Computed values

- ordered Ge<sub>0.25</sub>Si<sub>0.75</sub> [Pm, monoclinic], P-on-Ge substitution (next to 4 Si), substitution level 1/8: PET-MAD-S 1.6 (machine-learned potential) substitution energy E<sub>sub</sub> -0.01 eV
- VRh<sub>3</sub>Ga<sub>2</sub> [P4/mmm, tetragonal], In-on-Ga substitution, substitution level 1/8: r2SCAN substitution energy E<sub>sub</sub> 0.95 eV